SiOCH model surface of methylated a-SiO2 (2.8 Si-CH3/nm², 1.4 OH/nm²), reaction O-H* + HfCpCl3 → O-Hf(C5H5)Cl2* + HCl (HfCpCl3 = trichloro(cyclopentadienyl)hafnium), A = 1.45 nm², P = 10 Pa / transition-state theory on ωB97M-V//r2SCAN+rVV10 (remark: r2SCAN+rVV10 missed its lab check on sticking probabilities; one patch of a glass that a learned potential made; the slab may have a lower form) / log10 of the net rate per site in s⁻¹, ignoring competing reactions (150 °C) 1.9 / log10 of the net rate per site in s⁻¹, ignoring competing reactions (250 °C) 1.1 / log10 of the net rate per site in s⁻¹, ignoring competing reactions (350 °C) 0.7 / log10 of the net rate per site in s⁻¹, ignoring competing reactions (450 °C) 0.3